Calculated properties

(2×1)-reconstructed Si(100) with each dimer atom capped by a single H compared with amorphous SiO2 bearing 4.1 OH/nm², initial uptake of bis(acetylacetonato)dicarbonylruthenium with no inhibitor, precursor gas at 10 Pa; transition-state theory on r2SCAN+rVV10 (no better than guessing on published processes) (remark: this method missed its lab check on sticking probabilities; first steps on ideal surfaces, not a film's selectivity; one patch of a glass that a learned potential made; the slab has a lower form; this approach missed its lab check on selectivity; uptake on H-terminated Si may be too low; uptake on SiO2 is rough); log10 relative uptake rate (H-terminated Si vs. SiO2, 250 °C) -3.7; log10 relative uptake rate (H-terminated Si vs. SiO2, 350 °C) -3.7